K3NbO2SeS (Cm) was studied in PBEsol (remark: doubtful: the cell and its end members may not have kept one structure), where its energy of mixing from K3NbO2S2 and K3NbO2Se2 in the Fmm2 structure equals -0.142 meV/atom.